DFT results

Formula & Symmetry & Functional & Remark & Bulk modulus [GPa] \\
\hline
YRh$_{2}$NiB & P4/mmm & MACE-MPA-0 (machine-learned potential) & - & 159 \\
Fe$_{3}$Pt$_{6}$MnNi$_{2}$ & C2/m & DFT (PBEsol) & not the ground state & 230 \\
Cd4SSe2Te & R3m & PET-OMat-S (machine-learned potential) & - & 43 \\
TiPdCuAu & I$\bar{4}$m2 & SevenNet-0 (machine-learned potential) & - & 172 \\
W$_{2}$P$_{3}$ & P$\bar{6}$m2 & MACE-MPA-0 (machine-learned potential) & - & 225 \\
Ba$_{2}$SrAg & P4/mmm & PET-MAD-S 1.6 (machine-learned potential) & - & 14 \\
Sr2Si3Al & P-6m2 & hybrid DFT (HSE06) & - & 52 \\
KHCl$_{2}$ & I4/mcm & DFT (PBEsol) & - & 15 \\